Task: estimate the r²SCAN result for monoclinic MnSbS2 in P2/c, No. 13.
Answer: sizes of spin moments (with spin-orbit coupling, Mn) 3.57 μB

Q: What does r²SCAN give for cubic HfNiRhGa in F-43m, No. 216?
A: The sizes of spin moments (with spin-orbit coupling, Ni) is 0.39 μB.

Task: estimate the r²SCAN+rVV10 result for monoclinic Cs2ReI4Cl2 in C2/m, No. 12.
Answer: sizes of spin moments (with spin-orbit coupling, Re) 1.77 μB

Task: estimate the r²SCAN+U result for hexagonal RaSr3Mn4O12 in P-6m2, No. 187.
Answer: sizes of spin moments (with spin-orbit coupling, Mn) 2.54 μB

Q: What does r²SCAN+rVV10 give for monoclinic Na2TlPuBr8 in P2/m, No. 10?
A: The sizes of spin moments (with spin-orbit coupling, Pu) is 4.54 μB.

Q: What does r²SCAN give for orthorhombic Hf5CrRu4 in Pmma, No. 51?
A: The sizes of spin moments (with spin-orbit coupling, Cr) is 2.19 μB.

Q: What does r²SCAN+U+rVV10 give for orthorhombic TlNiBr3 in Pnma, No. 62?
A: The sizes of spin moments (with spin-orbit coupling, Ni) is 1.63 μB.

Task: estimate the r²SCAN+U result for tetragonal Ba2CrHfO6 in I4/mmm, No. 139.
Answer: sizes of spin moments (with spin-orbit coupling, Cr) 1.70 μB

Task: estimate the r²SCAN result for monoclinic Am5Tc2O12 in C2/m, No. 12.
Answer: sizes of spin moments (with spin-orbit coupling, Am) 5.11 μB, sizes of spin moments (with spin-orbit coupling, Tc) 1.16 μB and net spin moment (with spin-orbit coupling) 28.18 μB per formula unit

Q: What does r²SCAN give for TaNiRhZn in F-43m?
A: The sizes of spin moments (with spin-orbit coupling, Ni) is 0.54 μB.

Q: What does r²SCAN give for tetragonal CeAuGeH in P4/nmm, No. 129?
A: The sizes of spin moments (with spin-orbit coupling, Ce) is 0.81 μB.

Task: estimate the r²SCAN+U result for orthorhombic NiPdPt2O6 in Cmmm, No. 65.
Answer: sizes of spin moments (with spin-orbit coupling, Ni) 1.73 μB

Q: What does r²SCAN+rVV10 give for orthorhombic BaCeAuSe2S in Cmcm, No. 63?
A: The sizes of spin moments (with spin-orbit coupling, Ce) is 0.99 μB.

Q: What does r²SCAN+U give for monoclinic BaYbFe4O7 in P2_1, No. 4?
A: The sizes of spin moments (with spin-orbit coupling, Yb) is 0.72 μB and the net spin moment (with spin-orbit coupling) is 0.09 μB per formula unit.

Q: What does r²SCAN+rVV10 give for monoclinic EuSc2Te4 in P2/m, No. 10?
A: The sizes of spin moments (with spin-orbit coupling, Eu) is 6.80 μB and the net spin moment (with spin-orbit coupling) is 6.95 μB per formula unit.

Q: What does r²SCAN give for tetragonal MnAuAl2 in P4/mmm, No. 123?
A: The sizes of spin moments (with spin-orbit coupling, Mn) is 3.42 μB and the net spin moment (with spin-orbit coupling) is 3.15 μB per formula unit.